Calculated properties

Ta4VW in P4/mmm, no. 123 by r²SCAN → ρ × λ parallel to the c axis 12.27 10⁻¹⁶ Ω m²
ordered Sc0.25Ga0.5Al0.25N in P-42m, no. 111, ε_biax = -1.6% in the (100) plane by r²SCAN → calculated E_g (direct) 3.369 eV
ordered Cd0.5Hg0.5Se0.25S0.5Te0.25 in Pm, no. 6 by SevenNet-l3i5 (machine-learned potential) → lowest optical-branch frequency at the BZ center (negative for an imaginary mode) 18.28 1/cm
Sr2Lu2Cu2Se3S3 in Cm, +3% uniaxial strain along [010] by GGA-PBEsol → lowest optical-branch frequency at the BZ center (negative for an imaginary mode) 49.18 1/cm, direction-averaged optical dielectric constant 7.473, polarization-averaged long-wavelength refractive index 2.734